Relaxed structures from a DFT study of interstitial Cl near the interface of amorphous Al2O3 on amorphous InGa3Zn2O8

They can include metastable forms and reference structures, such as a clean host or a free molecule. Learned potentials proposed many of the starting structures, and made any amorphous part.

A periodic cell (Al52ClGa30In10O158Zn20, charge -1), relaxed in r2SCAN:
271
Lattice="11 0 0 0 11 0 0 0 25.3497" pbc="T T T"
Ga 8.142 3.601 0.057
O 7.92 9.412 0.177
O 0.295 9.917 0.301
In 2.627 3.933 0.545
Zn 3.62 0.573 0.643
O 3.837 5.621 0.603
O 5.679 7.321 0.716
Zn 7.591 0.328 0.761
Ga 5.639 5.348 0.873
Ga 3.546 7.447 0.95
Ga 9.606 9.062 0.95
O 5.847 3.2 1.107
Cl 8.476 5.763 1.153
O 1.595 7.786 1.185
O 3.046 2.155 1.61
O 8.834 2.845 1.552
Zn 10.805 2.879 1.594
In 0.309 6.204 1.637
O 3.368 9.96 1.656
O 0.334 1.013 1.756
Zn 1.478 9.785 1.894
O 6.314 0.456 2.216
O 8.987 10.526 2.168
O 9.941 7.829 2.418
Ga 6.109 2.234 2.622
O 2.366 4.693 2.566
O 10.751 4.426 2.755
O 5.742 5.439 2.783
O 3.927 7.731 2.816
O 7.199 8.069 3.128
Ga 10.284 0.401 3.169
Zn 8.805 3.846 3.285
Ga 2.843 1.992 3.407
Zn 4.12 4.627 3.418
Zn 8.49 6.754 3.436
Ga 5.624 7.197 3.393
Ga 3.854 9.756 3.42
In 7.23 10.085 3.533
O 0.442 9.904 3.61
O 4.642 2.632 3.809
O 0.933 6.703 3.818
O 7.357 2.612 3.914
O 2.893 0.291 4.015
Ga 1.165 4.612 4.008
Ga 10.847 8.181 4.031
O 10.023 1.847 4.303
Zn 2.764 7.037 4.388
O 5.373 9.794 4.427
O 1.774 2.851 4.609
O 8.653 5.306 4.555
O 2.915 8.861 5.027
O 8.645 10.715 4.957
O 3.222 5.263 5.057
Ga 8.293 1.594 5.175
O 5.256 7.252 5.221
Zn 1.685 10.42 5.152
Ga 5.423 2.54 5.519
O 10.022 8.016 5.63
O 0.524 4.658 5.813
O 6.58 1.155 5.95
Zn 10.728 2.848 5.9
O 5.988 4.186 5.919
Ga 4.573 8.811 5.992
Zn 4.819 5.738 6.308
O 8.793 2.818 6.547
In 7.804 4.966 6.454
In 2.448 3.896 6.568
Zn 10.756 6.295 6.575
O 3.984 2.391 6.715
In 9.142 9.626 6.723
O 0.59 10.302 6.671
O 4.474 10.437 6.978
O 7.1 9.245 7.229
Ga 6.251 10.86 7.226
O 1.37 7.048 7.421
O 0.971 2.437 7.485
O 9.272 5.761 7.616
O 6.293 6.109 7.673
Ga 0.883 8.733 7.748
Zn 1.572 0.578 7.759
O 4.182 8.077 7.831
O 3.691 5.063 7.853
O 8.969 0.278 8.128
Ga 4.464 1.952 8.428
O 10.149 8.805 8.449
In 8.056 2.201 8.495
O 6.145 1.155 8.616
Zn 2.915 6.698 8.691
Ga 3.86 9.806 8.699
In 6.18 7.875 8.791
O 3.185 0.763 8.93
Ga 5.433 4.87 8.899
O 2.006 9.598 8.874
O 7.153 4.032 8.981
Ga 0.388 2.728 9.243
Zn 8.82 5.098 9.348
O 9.666 3.218 9.574
O 4.577 3.276 9.697
O 5.455 9.707 9.686
O 0.259 0.909 9.83
O 1.633 3.953 9.844
Ga 9.612 10.961 9.849
Ga 9.523 7.907 9.905
O 4.891 6.321 9.995
O 7.782 7.412 10.024
Zn 1.921 0.058 10.376
Zn 6.3 0.245 10.524
O 10.033 6.247 10.493
O 8.195 1.018 10.585
O 2.07 6.95 10.588
Ga 3.127 3.348 10.812
O 9.838 9.477 10.995
In 0.769 5.398 11.199
O 3.003 9.803 11.307
O 2.49 1.763 11.531
In 9.171 2.597 11.689
Zn 7.9 6.333 11.73
Ga 4.493 6.361 11.78
Ga 2.213 8.286 11.874
O 5.337 1.023 12.044
O 3.547 4.684 12.04
O 0.008 3.543 12.071
O 8.193 4.453 12.124
Zn 3.689 0.172 12.5
O 6.127 6.875 12.453
O 10.302 1.055 12.819
Ga 1.081 1.549 12.768
Ga 9.887 9.111 12.846
O 3.52 7.475 12.961
O 8.546 7.834 13.001
O 0.664 8.343 13.003
O 0.701 5.654 13.308
Ga 6.199 1.859 13.391
O 1.983 0.055 13.486
Ga 6.779 8.237 13.546
O 8.042 2.114 13.625
O 5.992 3.668 13.677
Al 0.17 4.071 13.835
Zn 4.109 4.124 13.759
Al 7.832 4.094 13.817
O 6.595 10.031 13.774
O 1.38 2.789 14.038
Al 0.745 7.079 14.28
O 9.734 10.024 14.442
Ga 9.466 0.94 14.578
O 9.55 4.037 14.581
O 7.514 5.603 14.788
Al 3.779 7.513 14.797
O 4.224 5.709 15.002
O 5.537 1.357 15.107
O 5.792 7.616 15.095
O 3.42 9.309 15.091
Al 2.051 10.477 15.123
O 2.133 6.835 15.282
O 10.376 7.287 15.336
Al 6.501 10.841 15.307
O 3.327 3.438 15.509
Al 5.896 5.792 15.615
Al 8.811 6.495 15.701
Al 1.518 2.519 15.808
O 8.093 0.375 15.903
O 10.578 1.917 15.88
O 0.859 4.308 15.87
Al 2.566 5.146 15.85
Al 9.992 8.999 15.947
O 2.337 0.96 16.032
O 0.727 9.662 16.025
Al 4.837 2.701 16.149
O 8.305 8.212 16.08
Al 9.867 3.583 16.367
O 5.863 4.13 16.476
O 5.786 9.803 16.513
Al 6.635 8.212 16.732
Al 4.121 9.359 16.743
O 8.167 2.882 16.936
O 9.056 5.198 16.917
O 4.126 7.648 17.029
O 6.747 6.369 17.173
Al 7.391 4.436 17.345
Al 8.045 1.221 17.462
O 4.396 1.948 17.642
O 2.664 5.304 17.601
O 2.959 10.207 17.632
O 1.641 2.586 17.763
Al 1.218 9.636 17.757
Al 2.771 1.036 17.896
Al 2.943 6.979 18.141
O 10.275 9.126 18.078
O 10.413 3.489 18.186
O 1.488 7.968 18.221
O 6.625 0.613 18.313
Al 1.279 4.353 18.334
O 9.457 0.838 18.458
Al 0.016 1.824 18.512
O 6.944 8.537 18.457
O 0.985 0.235 18.559
O 0.208 5.749 18.558
Al 7.345 6.839 18.925
Al 10.848 7.445 18.949
Al 9.566 5.066 18.96
O 7.625 4.773 19.072
O 9.09 6.872 19.105
Al 5.224 1.54 19.184
Al 9.557 10.269 19.309
Al 6.464 10.046 19.392
O 3.485 0.933 19.644
O 4.787 9.353 19.587
O 3.534 6.796 19.775
O 6.027 6.42 20.042
O 6.059 2.899 20.09
O 1.928 4.282 20.084
O 0.54 1.923 20.238
O 8.071 10.11 20.19
Al 1.073 0.175 20.456
Al 6.233 4.686 20.481
O 5.799 0.448 20.597
Al 4.984 7.827 20.585
O 2.167 9.75 20.55
Al 3.849 10.451 20.647
O 9.922 4.687 20.687
O 0.302 7.485 20.665
O 10.536 10.328 20.74
Al 3.029 5.498 20.832
Al 1.346 3.059 21.261
Al 6.658 1.806 21.439
O 4.451 4.57 21.355
Al 1.821 8.168 21.523
O 6.365 8.6 21.469
Al 0.163 5.835 21.566
O 3.686 8.268 21.833
Al 7.726 9.545 21.837
O 8.338 2.327 21.941
O 7.292 4.881 21.959
O 1.92 6.275 21.958
Al 8.959 4.195 22.128
O 1.09 0.403 22.248
O 2.747 2.425 22.179
O 3.989 10.939 22.448
O 0.543 4.023 22.48
Al 4.183 3.352 22.614
Al 10.722 10.169 22.563
O 9.203 9.044 22.675
O 7.203 0.07 22.783
O 5.676 2.408 22.794
O 9.905 6.057 22.785
Al 2.557 0.828 23.027
O 0.9 8.829 23.026
Al 6.653 5.801 23.344
O 5.096 6.449 23.275
Al 8.523 1.266 23.383
Al 4.287 7.947 23.436
Al 5.467 10.814 23.458
Al 9.362 7.493 23.567
O 10.024 0.434 23.834
O 9.29 3.8 23.917
O 7.655 7.147 23.956
O 5.505 9.154 24.047
Al 0.053 4.008 24.155
O 4.015 3.357 24.368
O 2.974 8.12 24.591
O 2.143 0.542 24.676
Al 5.645 2.558 24.718
O 6.612 4.556 24.659
O 7.557 1.851 24.767
Al 1.134 8.412 24.79
O 5.182 0.813 24.871
O 10.355 7.731 25.021
Al 6.703 8.256 25.009
O 0.462 2.561 25.069
Al 0.442 0.749 25.227
O 0.873 5.091 25.281

A periodic cell (Al52ClGa30In10O158Zn20, charge -1), relaxed in r2SCAN:
271
Lattice="11 0 0 0 11 0 0 0 25.3497" pbc="T T T"
Ga 8.269 3.68 0.174
In 2.544 3.91 0.183
O 9.94 4.388 0.289
O 7.849 9.334 0.257
O 0.331 9.982 0.316
Zn 7.274 0.217 0.511
Zn 3.648 0.816 0.692
O 5.572 7.135 0.676
Ga 5.529 5.188 1.007
Ga 3.463 7.297 0.988
Ga 9.6 9.157 1.009
O 5.59 3.212 1.097
O 3.662 5.433 1.124
In 10.975 6.217 1.177
O 1.563 7.777 1.214
Zn 10.963 3.146 1.495
Cl 8.198 6.075 1.502
O 0.059 1.268 1.554
O 2.827 2.371 1.62
Zn 1.568 9.717 1.84
O 3.374 10.266 1.793
O 8.155 3.002 1.905
O 6.327 0.51 2.176
O 8.998 10.539 2.221
O 10.025 7.894 2.428
Ga 6.385 2.313 2.506
O 0.462 4.671 2.546
O 3.981 7.885 2.74
O 5.866 5.49 2.878
Ga 10.312 0.516 3.053
Ga 5.643 7.288 3.303
O 7.205 8.179 3.331
Ga 2.911 2.175 3.416
Zn 8.344 4.117 3.39
O 0.512 10.048 3.544
Ga 3.884 10.067 3.524
In 7.26 10.208 3.514
O 4.73 2.622 3.783
Zn 8.623 7.032 3.805
Zn 4.668 4.581 3.97
Ga 10.974 8.3 3.965
O 1.094 6.888 4.089
O 2.895 0.542 4.18
O 7.203 2.52 4.213
Ga 1.262 4.962 4.166
O 10.061 1.828 4.327
Zn 2.956 7.26 4.367
O 1.798 3.077 4.549
O 5.418 10.019 4.511
O 8.695 5.364 4.691
O 3.109 5.303 4.807
O 2.968 9.095 5.039
O 8.572 10.742 5.055
O 5.074 7.35 5.153
Zn 1.631 10.571 5.154
Ga 8.404 1.591 5.305
O 9.862 8.009 5.423
Ga 5.604 2.506 5.493
O 5.88 4.348 5.709
Zn 10.787 2.938 5.803
O 0.54 4.737 5.906
Ga 4.624 8.983 6.007
O 6.762 1.314 6.376
Zn 4.775 5.941 6.383
In 2.494 3.859 6.53
O 8.902 2.903 6.589
In 7.741 4.951 6.556
Zn 10.694 6.362 6.566
O 0.509 10.289 6.645
O 4.12 2.456 6.703
In 9.088 9.558 6.7
O 4.56 10.528 7.09
O 7.055 9.178 7.266
O 0.996 2.434 7.439
O 1.331 7.083 7.412
Ga 6.35 10.855 7.444
O 9.199 5.904 7.64
O 6.237 6.139 7.679
Ga 0.867 8.764 7.739
Zn 1.496 0.555 7.791
O 3.647 5.127 7.775
O 4.157 8.122 7.831
O 8.848 0.208 8.155
Ga 4.475 1.923 8.416
O 10.117 8.773 8.407
In 8.017 2.171 8.457
Zn 2.857 6.74 8.685
Ga 3.849 9.837 8.743
O 6.114 1.142 8.836
O 7.122 4.04 8.775
O 3.148 0.801 8.939
Ga 5.372 4.87 8.883
In 6.138 7.873 8.853
O 1.979 9.65 8.851
Ga 0.356 2.737 9.18
Zn 8.849 5.074 9.325
O 9.63 3.207 9.551
O 0.227 0.898 9.746
O 4.523 3.308 9.651
O 1.601 3.94 9.83
O 5.437 9.688 9.751
Ga 9.5 7.873 9.866
Ga 9.576 10.945 9.857
O 4.851 6.304 9.995
O 7.762 7.383 10.036
Zn 1.898 0.09 10.388
O 10.02 6.228 10.495
Zn 6.29 0.223 10.632
O 8.201 0.996 10.633
O 2.044 6.944 10.577
Ga 3.092 3.324 10.8
O 9.834 9.441 10.967
In 0.754 5.379 11.203
O 2.969 9.794 11.29
O 2.462 1.742 11.536
In 9.173 2.572 11.697
Zn 7.896 6.307 11.734
Ga 4.471 6.332 11.792
Ga 2.197 8.271 11.875
O 3.527 4.653 12.036
O 5.295 1.004 12.104
O 10.99 3.53 12.075
O 8.16 4.417 12.106
O 6.111 6.847 12.445
Zn 3.667 0.12 12.534
O 10.296 1.021 12.812
Ga 1.071 1.51 12.79
Ga 9.872 9.079 12.825
O 3.503 7.458 12.961
O 8.528 7.808 12.991
O 0.646 8.315 12.994
O 0.7 5.628 13.303
Ga 6.189 1.832 13.433
O 1.961 0.009 13.499
O 8.034 2.084 13.635
Ga 6.764 8.203 13.55
O 5.98 3.643 13.682
Al 0.167 4.049 13.848
Zn 4.09 4.081 13.757
Al 7.821 4.067 13.811
O 6.581 9.998 13.782
O 1.382 2.764 14.032
Al 0.733 7.054 14.274
O 9.719 9.989 14.422
Ga 9.449 0.904 14.577
O 9.536 4.018 14.572
O 7.5 5.572 14.784
Al 3.768 7.484 14.815
O 4.21 5.674 14.99
O 5.534 1.32 15.137
O 5.785 7.575 15.094
O 3.411 9.284 15.09
Al 2.031 10.436 15.146
O 2.117 6.807 15.277
O 10.358 7.251 15.322
Al 6.494 10.799 15.324
O 3.315 3.403 15.509
Al 5.882 5.748 15.616
Al 8.8 6.452 15.704
Al 1.5 2.487 15.808
O 0.843 4.279 15.845
Al 2.55 5.115 15.838
O 8.092 0.324 15.913
O 10.564 1.889 15.851
Al 9.97 8.963 15.927
O 2.31 0.928 16.032
O 0.695 9.621 16.037
O 8.294 8.173 16.076
Al 4.814 2.662 16.166
Al 9.847 3.538 16.363
O 5.846 4.088 16.481
O 5.775 9.755 16.52
Al 6.628 8.166 16.736
Al 4.107 9.324 16.753
O 8.154 2.832 16.921
O 9.044 5.153 16.916
O 4.099 7.606 16.993
O 6.738 6.322 17.175
Al 7.379 4.382 17.347
Al 8.036 1.175 17.476
O 4.362 1.891 17.643
O 2.652 5.276 17.583
O 2.921 10.162 17.617
O 1.616 2.554 17.755
Al 1.177 9.591 17.78
Al 2.733 0.989 17.902
Al 2.931 6.948 18.133
O 10.271 9.094 18.13
O 10.395 3.452 18.188
O 6.614 0.56 18.317
Al 1.288 4.321 18.34
O 1.474 7.929 18.251
O 9.453 0.81 18.47
Al 0.007 1.797 18.548
O 6.951 8.485 18.456
O 0.974 0.205 18.573
O 0.211 5.711 18.57
Al 9.568 5.032 18.948
Al 7.336 6.79 18.933
Al 10.837 7.405 18.997
O 7.617 4.687 19.075
O 9.077 6.818 19.094
Al 5.189 1.475 19.177
Al 9.551 10.251 19.348
Al 6.451 9.969 19.396
O 4.765 9.265 19.55
O 3.433 0.873 19.646
O 3.56 6.757 19.745
O 1.983 4.229 20.043
O 6.035 6.352 20.044
O 6.013 2.788 20.111
O 8.055 10.092 20.209
O 0.553 1.902 20.263
Al 1.103 0.145 20.473
Al 6.198 4.595 20.459
O 5.697 0.32 20.556
Al 4.991 7.769 20.578
O 2.176 9.695 20.572
Al 3.876 10.393 20.65
O 9.894 4.684 20.695
O 0.251 7.439 20.723
Al 3.038 5.47 20.8
O 10.545 10.32 20.768
Al 1.405 3.04 21.262
O 4.465 4.544 21.308
O 6.385 8.546 21.444
Al 6.624 1.573 21.462
Al 1.823 8.132 21.544
Al 0.197 5.766 21.649
O 8.309 2.111 21.675
Al 8.836 3.877 21.843
O 7.279 4.768 21.932
O 1.971 6.292 21.914
O 3.724 8.218 21.855
Al 7.704 9.543 21.873
O 2.811 2.366 22.153
O 1.125 0.368 22.266
O 0.687 4.097 22.417
Al 4.248 3.3 22.532
O 4.003 10.882 22.482
Al 10.721 10.171 22.588
O 7.093 0.046 22.748
O 9.195 9.03 22.716
O 5.734 2.378 22.778
Al 2.59 0.798 23.031
O 10.104 5.995 23.03
O 0.905 8.818 23.055
O 5.139 6.353 23.328
Al 8.781 1.631 23.388
Al 6.705 5.693 23.359
O 9.373 3.364 23.461
Al 4.312 7.853 23.458
Al 5.458 10.735 23.503
Al 9.389 7.466 23.587
O 10.084 0.493 23.826
O 7.692 7.06 23.969
Al 10.948 4.216 24.073
O 5.518 9.069 24.101
O 4.128 3.445 24.274
O 2.997 8.024 24.627
O 2.226 0.549 24.702
Al 5.758 2.626 24.67
O 6.734 4.471 24.698
O 7.665 1.922 24.804
Al 1.169 8.424 24.804
O 5.288 0.822 24.906
O 0.744 2.698 24.854
O 1.149 5.345 24.943
Al 0.488 0.875 25.146
O 10.33 7.783 25.074
Al 6.692 8.106 25.055

A periodic cell (Al52ClGa30In10O158Zn20, charge +1), relaxed in r2SCAN:
271
Lattice="11 0 0 0 11 0 0 0 25.3497" pbc="T T T"
O 7.891 9.368 0.223
O 0.369 10.069 0.259
In 2.425 3.943 0.396
Zn 7.428 0.247 0.688
Zn 3.603 0.771 0.668
O 5.664 7.172 0.711
Cl 8.473 6.037 0.943
Ga 3.568 7.405 0.943
Ga 9.661 9.232 0.926
Ga 5.529 5.191 0.95
O 5.809 3.158 1.143
O 3.684 5.503 1.076
O 1.687 7.934 1.219
Zn 10.831 3.082 1.619
O 8.903 3.166 1.566
In 0.307 6.41 1.582
O 0.294 1.194 1.683
O 3.012 2.367 1.666
O 3.372 10.198 1.715
Zn 1.505 9.901 1.869
O 8.968 10.691 2.122
O 6.23 0.356 2.207
O 9.313 5.677 2.343
O 0.928 4.479 2.379
O 10.086 8.111 2.357
Ga 6.041 2.118 2.616
O 4.068 7.871 2.728
O 6.007 5.444 2.79
Ga 10.306 0.533 3.104
O 7.362 8.03 3.24
Zn 8.448 3.998 3.301
Ga 5.732 7.241 3.279
Ga 2.848 2.067 3.441
Ga 3.934 9.909 3.425
In 7.318 10.075 3.506
O 0.502 10.088 3.62
O 1.002 6.794 3.789
O 7.324 2.507 3.872
O 4.671 2.581 3.857
Zn 4.802 4.596 3.971
Zn 8.635 6.886 4.041
Ga 10.948 8.331 3.962
O 2.995 0.413 4.14
Ga 1.344 4.793 4.137
Zn 2.902 7.158 4.225
O 10.02 1.931 4.285
O 5.459 9.799 4.436
O 1.816 2.949 4.639
O 3.129 5.257 4.705
O 8.639 5.173 4.796
O 2.958 8.943 4.963
O 8.671 10.731 4.968
O 5.154 7.211 5.113
Ga 8.318 1.589 5.174
Zn 1.737 10.5 5.185
O 9.869 7.95 5.41
Ga 5.403 2.439 5.598
O 5.841 4.227 5.714
O 0.529 4.71 5.837
Zn 10.668 2.941 5.879
Ga 4.606 8.837 5.947
O 6.626 1.161 6.045
Zn 4.744 5.883 6.393
O 8.771 2.783 6.581
In 2.412 3.82 6.608
In 7.705 4.842 6.626
Zn 10.689 6.291 6.635
O 0.559 10.24 6.643
In 9.126 9.583 6.693
O 3.99 2.382 6.782
O 4.49 10.435 6.974
O 7.078 9.181 7.197
Ga 6.269 10.815 7.285
O 1.361 7.029 7.356
O 0.915 2.433 7.473
O 9.214 5.778 7.671
O 6.224 6.076 7.672
Ga 0.887 8.703 7.739
Zn 1.428 0.541 7.822
O 3.627 5.076 7.772
O 4.175 8.046 7.769
O 8.931 0.192 8.147
O 10.124 8.677 8.348
Ga 4.443 1.889 8.488
In 8.047 2.117 8.52
O 6.123 1.108 8.673
Zn 2.862 6.703 8.7
Ga 3.832 9.785 8.667
O 7.114 3.989 8.792
In 6.154 7.851 8.805
O 3.134 0.721 8.916
Ga 5.377 4.838 8.916
O 1.987 9.552 8.883
Ga 0.36 2.728 9.251
Zn 8.832 5.056 9.396
O 9.626 3.185 9.581
O 4.53 3.277 9.688
O 5.429 9.677 9.659
O 0.256 0.872 9.755
O 1.617 3.95 9.822
Ga 9.501 7.859 9.853
Ga 9.592 10.942 9.874
O 4.836 6.291 9.978
O 7.762 7.354 9.995
Zn 1.926 0.049 10.402
O 10.02 6.231 10.516
Zn 6.27 0.192 10.569
O 8.178 0.994 10.592
O 2.05 6.941 10.568
Ga 3.087 3.336 10.832
O 9.838 9.429 10.941
In 0.762 5.39 11.21
O 3.005 9.783 11.309
O 2.456 1.744 11.518
In 9.158 2.575 11.714
Zn 7.89 6.329 11.743
Ga 4.467 6.347 11.785
Ga 2.198 8.272 11.87
O 5.301 1.006 12.047
O 3.52 4.672 12.041
O 10.996 3.531 12.058
O 8.155 4.432 12.09
O 6.104 6.885 12.417
Zn 3.681 0.122 12.545
O 10.289 1.031 12.792
Ga 1.068 1.526 12.778
Ga 9.874 9.085 12.81
O 3.492 7.455 12.96
O 8.514 7.836 12.971
O 0.643 8.319 12.979
O 0.7 5.632 13.305
Ga 6.176 1.847 13.39
O 1.955 0.028 13.484
Ga 6.75 8.237 13.533
O 8.023 2.094 13.614
O 5.975 3.659 13.655
Al 0.154 4.055 13.835
Zn 4.092 4.11 13.764
Al 7.81 4.087 13.802
O 6.564 10.032 13.761
O 1.366 2.774 14.034
Al 0.73 7.063 14.268
O 9.717 10.012 14.398
Ga 9.445 0.925 14.569
O 9.527 4.022 14.56
O 7.495 5.597 14.77
Al 3.757 7.5 14.807
O 4.208 5.697 14.995
O 5.522 1.352 15.106
O 5.78 7.608 15.079
O 3.389 9.303 15.072
Al 2.011 10.458 15.129
O 2.109 6.822 15.279
O 10.348 7.274 15.302
Al 6.485 10.836 15.301
O 3.305 3.425 15.507
Al 5.881 5.78 15.61
Al 8.79 6.481 15.696
Al 1.495 2.5 15.809
Al 2.541 5.132 15.839
O 8.086 0.35 15.9
O 10.556 1.903 15.863
O 0.826 4.29 15.864
Al 9.964 8.987 15.892
O 2.309 0.939 16.031
O 0.681 9.649 16.036
O 8.292 8.209 16.065
Al 4.815 2.692 16.152
Al 9.857 3.574 16.36
O 5.851 4.118 16.472
O 5.763 9.802 16.506
Al 6.618 8.21 16.712
Al 4.095 9.359 16.719
O 8.16 2.865 16.921
O 9.047 5.187 16.908
O 4.106 7.643 16.987
O 6.742 6.365 17.162
Al 7.386 4.414 17.337
Al 8.049 1.208 17.456
O 4.366 1.926 17.637
O 2.639 5.301 17.585
O 2.932 10.179 17.636
O 1.614 2.571 17.755
Al 1.176 9.613 17.776
Al 2.74 1.01 17.896
Al 2.933 6.975 18.115
O 10.389 3.48 18.203
O 1.47 7.944 18.232
O 10.279 9.116 18.153
O 6.618 0.618 18.314
Al 1.275 4.339 18.332
O 6.946 8.543 18.434
O 9.439 0.826 18.484
Al 0.001 1.816 18.532
O 0.977 0.228 18.573
O 0.204 5.722 18.64
Al 7.343 6.846 18.898
Al 9.548 5.052 18.986
Al 10.833 7.438 18.982
O 7.614 4.734 19.07
O 9.076 6.852 19.103
Al 5.19 1.532 19.174
Al 6.472 10.062 19.345
Al 9.544 10.26 19.353
O 4.827 9.344 19.62
O 3.466 0.911 19.651
O 3.571 6.801 19.73
O 1.988 4.25 20.043
O 6.05 6.421 20.029
O 6.01 2.893 20.091
O 8.042 10.063 20.222
O 0.547 1.927 20.252
Al 1.086 0.174 20.464
Al 6.211 4.687 20.452
O 5.773 0.436 20.601
Al 5.004 7.813 20.583
O 2.175 9.736 20.565
O 0.256 7.493 20.711
Al 3.861 10.437 20.662
O 9.84 4.725 20.763
Al 3.046 5.504 20.771
O 10.527 10.362 20.78
Al 1.408 3.056 21.239
Al 6.575 1.796 21.43
O 4.472 4.617 21.352
Al 1.827 8.161 21.527
Al 0.196 5.821 21.578
O 6.362 8.491 21.599
O 3.711 8.238 21.835
O 8.283 2.22 21.9
O 1.961 6.292 21.895
Al 7.713 9.486 21.866
Al 8.838 3.976 22.019
O 7.26 4.826 21.957
O 2.812 2.439 22.162
O 1.128 0.414 22.261
O 0.633 4.071 22.411
O 4.003 10.914 22.486
Al 4.196 3.419 22.621
Al 10.752 10.19 22.582
O 9.217 9.033 22.712
O 7.176 0.003 22.842
O 5.676 2.446 22.818
Al 2.594 0.867 23.015
O 10.232 6.074 23.045
O 0.943 8.863 23.038
Al 8.488 1.193 23.376
Al 6.678 5.744 23.366
O 5.12 6.392 23.402
Al 4.324 7.907 23.423
Al 5.454 10.761 23.516
Al 9.463 7.509 23.62
O 10.041 0.491 23.823
O 9.257 3.826 23.793
Al 10.983 4.383 24.008
O 7.739 7.051 24.022
O 5.502 9.11 24.13
O 4.031 3.473 24.385
O 3.012 8.046 24.587
O 2.169 0.782 24.684
Al 5.646 2.598 24.714
O 6.625 4.499 24.705
O 7.6 1.839 24.794
Al 1.194 8.488 24.796
O 5.205 0.84 24.893
O 0.464 2.84 25.015
Al 6.706 8.171 25.037
O 10.417 7.86 25.069
Al 0.444 0.95 25.178
O 0.906 5.365 25.167
Ga 8.205 3.58 25.315
